First-principles data

crystal & theory & remark & result \\
\hline
film of Ta$_2$Ni(101) (I4/mcm) on CaS(100) (Fm$\bar{3}$m) & r2SCAN+rVV10 & this method failed a lab check: work of separation & work of separation per unit area 1.56 J m-2 \\
film of NbC(100) (Fm$\bar{3}$m) on FePt(101) (P4/mmm), lattice match 2 & r2SCAN+rVV10 & - & work of separation per unit area 2.61 J m-2; shortest interatomic distance across the interface 2.04 Å; work function of NbC minus that of FePt -1.07 eV \\